DFT results

Al2MgSe4 (P-42m, no. 111), P222 atomic arrangement by WC (remark: doubtful: it includes the strain energy of another functional's geometry) -> relative energy E_rel (reference: P-42m ordering) 0.019 meV atom⁻¹